Simulation summary

Calculations on the first transition state for H2SO4-assisted hydrolysis of the Si–O bond in SiF3-OSiH3 (SiO2 cluster model) in aqueous solution (3 further explicit waters, etchant at 1 mol/L, its parts already together, associative path; at this point: Si-O forms) with B3LYP-D4/C-PCM yield a Si–O_LG distance (LG: leaving group) of 1.588 Å, a magnitude of the imaginary frequency ν‡ of 102 1/cm, a bond-forming Si–O distance of 2.257 Å and an angle between the incoming and leaving groups at the reaction center of 83 deg.

With B3LYP-D4/C-PCM, we obtain for the second intermediate in the aqueous cleavage of the Si-O bond of Si(OH)F2-OSiH3 (a cluster model of SiO2) by water (helped by acetic acid) (3 further explicit waters, etchant at 1 mol/L, associative path; at this point: adduct) a Si–O_LG distance (LG: leaving group) of 1.687 Å.

Calculations on the second intermediate in the aqueous cleavage of the Si-O bond of SiF3-OPO(OH)2 (a cluster model of phosphosilicate glass) by F⁻ (3 further explicit waters, etchant at 1 mol/L, associative path; at this point: adduct) with B3LYP-D4/C-PCM yield a Si–O_LG distance (LG: leaving group) of 1.679 Å.

With B3LYP-D4/C-PCM, we obtain for the SiO2 model cluster SiF3-OSi(OH)3 at the third transition state of its silicon–oxygen bond cleavage by H3PO4 in aqueous medium (3 further explicit waters, etchant at 1 mol/L, associative path; at this point: H transfer) a Si–O_LG distance (LG: leaving group) of 1.876 Å and a magnitude of the imaginary frequency ν‡ of 164 1/cm.